Calculated properties

| compound | space group | case | method | mean radial displacement of the defect's first coordination shell (positive outward) [angstrom] | max. displacement of host atoms [angstrom] |
|---|---|---|---|---|---|
| CaF2-type cobalt disilicide | - | neutral vacancy on the cobalt sublattice (V_{Co}), supercell of 24 atoms | GGA-PBE | -0.025 | 0.025 |
| Sn (tin) | #194 | neutral tin vacancy (V_{Sn}) (site 1 of 2), supercell of 32 atoms | GGA-PBEsol | -0.551 | 0.806 |
| InGaTe2 | Pm | neutral Te-on-In antisite (site 1 of 3), 24-atom cell | GGA-PBEsol | 0.061 | 0.090 |
| Ge6 Si1 Sn5 | #157 | neutral vacancy on the tin sublattice (V_{Sn}) (site 1 of 2), supercell of 36 atoms | r²SCAN | -0.409 | 0.473 |
| Ba2 La1 O6 Ta1 | #12 | neutral antisite lanthanum on the barium sublattice (La_{Ba}), supercell of 30 atoms | GGA-PBEsol | -0.281 | 0.296 |
| Mo (molybdenum) | - | neutral molybdenum vacancy (V_{Mo}), supercell of 54 atoms | GGA-PBEsol | -0.020 | 0.029 |
| rutile TiO2 | P42/mnm | neutral Ti vacancy, 48-atom cell | GGA-PBE | 0.199 | 0.436 |
| Cu3Al | Pmmm | neutral Cu vacancy (next to 4 Al and 8 Cu), 32-atom cell | r²SCAN | -0.024 | 0.066 |
| TaNb5N6 | Pmm2 | neutral Nb vacancy (site 1 of 3), 24-atom cell | GGA-PBE | 0.088 | 0.117 |
| GeSi5N8 | Pm | neutral Ge-on-Si antisite (site 2 of 5), 28-atom cell | GGA-PBEsol | 0.077 | 0.087 |
| Mo1 Nb1 Ru1 Ti1 | #216 | neutral antisite titanium on the molybdenum sublattice (Ti_{Mo}), supercell of 32 atoms | GGA-PBEsol | 0.005 | 0.025 |
| ordered Cd₀.₂Zn₀.₈S₀.₈Se₀.₂ | #8 | neutral antisite cadmium on the zinc sublattice (Cd_{Zn}) (site 3 of 4), supercell of 30 atoms | GGA-PBE | 0.152 | 0.152 |
| Cd1 S2 Se1 Zn2 | #119 | neutral vacancy on the cadmium sublattice (V_{Cd}), supercell of 30 atoms | r²SCAN | -0.125 | 0.142 |
| ordered ZnTe₀.₂₅Se₀.₇₅ | #215 | neutral antisite tellurium on the selenium sublattice (Te_{Se}), supercell of 32 atoms | r²SCAN | 0.136 | 0.136 |
| pyrite-type palladium diselenide | - | neutral vacancy on the palladium sublattice (V_{Pd}), supercell of 24 atoms | GGA-PBE | 0.039 | 0.069 |
| HfTi2NbSi8 | Pm | neutral Ti vacancy (site 1 of 2), 24-atom cell | r²SCAN | -0.081 | 0.130 |